Calculated properties

r2SCAN+rVV10 predicts that Sm2LaBa3Li3O9 (C222_1) has a formation energy of -3.01 eV per atom.
r²SCAN gives BiSc3As (P4/nmm) a formation energy of -1.00 eV per atom.
r²SCAN predicts that Ir2Tl2O7 (Fd-3m) has a formation energy of -0.92 eV per atom.
HSEsol gives EuBi11O29S6F (P1) a formation energy of -1.39 eV per atom.
r²SCAN gives InHg2Ti4C3 (R3m) a formation energy of -0.69 eV per atom.
r²SCAN gives Na3Ge5SbO14 (P321) a formation energy of -1.84 eV per atom.
r2SCAN+rVV10 gives Au3YTe3 (R-3) a formation energy of -0.49 eV per atom.
r2SCAN+rVV10 gives Cd3K2Te4 (C2/c) a formation energy of -0.79 eV per atom.
r²SCAN predicts that Zr3TaC3Bi2 (P3m1) has a formation energy of -0.75 eV per atom.
r²SCAN gives CdSr2S2F2 (P4_2/nmc) a formation energy of -2.73 eV per atom.
r2SCAN+rVV10 predicts that SnAu4S2F4 (P4/mnc) has a formation energy of -0.96 eV per atom.
r²SCAN gives CdBe3Po4 (I-42m) a formation energy of -0.16 eV per atom.